rev-vdW-DF2 gives trigonal PtTiSe₄ (P-3m1, No. 164) ((0001)-plane biaxial strain: +1%) an electronic density of states near the Fermi level (within about 0.2 eV) of 0.309 states/eV per atom, a strain-induced change in total energy of 1.853 meV atom⁻¹ and an average in-plane stress (tensile positive) of 1.412 GPa. DFT (LDA) gives hexagonal Cu₆PtRh (P-6m2, No. 187) an electronic density of states near the Fermi level (within about 0.2 eV) of 0.573 states/eV per atom. DFT-PBEsol predicts that cubic SnNb₃ (Pm-3m, No. 221) has an electronic density of states near the Fermi level (within about 0.2 eV) of 0.998 states/eV per atom. DFT-PBEsol gives γ-TiCu (P4/nmm) (+1.5% biaxial strain in the (001) plane) an electronic density of states near the Fermi level (within about 0.2 eV) of 0.606 states/eV per atom, a ⟨v_F⟩ of 3.792 10⁵ m/s, a strain-induced change in total energy of 2.729 meV atom⁻¹ and an average in-plane stress (tensile positive) of 2.714 GPa. DFT-PBEsol predicts that tetragonal SiTa (I-4m2, No. 119) has an electronic density of states near the Fermi level (within about 0.2 eV) of 0.514 states/eV per atom and a ⟨v_F⟩ of 6.224 10⁵ m/s. BLYP gives orthorhombic CrGeTe₂ (Pnnm, No. 58) ((001)-plane biaxial strain: -0.8%) an electronic density of states near the Fermi level (within about 0.2 eV) of 0.251 states/eV per atom, a spin polarisation in the vicinity of the Fermi level of 99.18 % and a largest on-site spin moment of 3.810 Bohr magnetons. DFT (LDA) predicts that cubic Mo (Im-3m, No. 229) has an electronic density of states near the Fermi level (within about 0.2 eV) of 0.641 states/eV per atom and a ⟨v_F⟩ of 7.734 10⁵ m/s. DFT-PBE predicts that rhombohedral Al₃Cu₂ (R-3m, No. 166) has an electronic density of states near the Fermi level (within about 0.2 eV) of 0.318 states/eV per atom. DFT-PBE gives a sheet of FeTe (remark: doubtful) an electronic density of states near the Fermi level (within about 0.2 eV) of 0.487 states/eV per atom and a spin polarisation in the vicinity of the Fermi level of 8.40 %. DFT-PBEsol predicts that trigonal Hf₆O (P-31m, No. 162) has an electronic density of states near the Fermi level (within about 0.2 eV) of 0.520 states/eV per atom. rev-vdW-DF2 predicts that monoclinic Sn₄SSeTe₂ (Pm, No. 6) (in the Cd₄SSeTe₂ lattice) (remark: doubtful) has an electronic density of states near the Fermi level (within about 0.2 eV) of 0.103 states/eV per atom. DFT-r2SCAN predicts that trigonal PbVCSn (P3m1, No. 156) (in the PbSiCSn lattice) has an electronic density of states near the Fermi level (within about 0.2 eV) of 0.611 states/eV per atom, a ⟨v_F⟩ of 3.507 10⁵ m/s, a spin polarisation in the vicinity of the Fermi level of -1.73 % and a largest on-site spin moment of 1.969 Bohr magnetons. DFT-PBEsol predicts that Ga3SbBi2 (P3m1) (on the lattice of In3SbBi2) has an electronic density of states near the Fermi level (within about 0.2 eV) of 0.133 states/eV per atom. DFT-PBE gives rhombohedral Al₄Ni₃Co (R3, No. 146) (in the CoNi₃Si₄ lattice) an electronic density of states near the Fermi level (within about 0.2 eV) of 0.610 states/eV per atom. DFT-PBEsol gives tetragonal W₂Nb (I4/mmm, No. 139) an electronic density of states near the Fermi level (within about 0.2 eV) of 0.395 states/eV per atom and a ⟨v_F⟩ of 8.020 10⁵ m/s. DFT (LDA) predicts that rock salt ZrN has an electronic density of states near the Fermi level (within about 0.2 eV) of 0.329 states/eV per atom and a ⟨v_F⟩ of 10.30 10⁵ m/s.